First-principles data

At the LDA level, In5NAs4 (11-20) (R3m) (t_film = 8.5 Å) shows an electron affinity of 4.60 eV. According to LDA, a freestanding sheet of Zr2TiS3Se3 (R3) (2-layer) (remark: doubtful) has an electron affinity of 5.77 eV.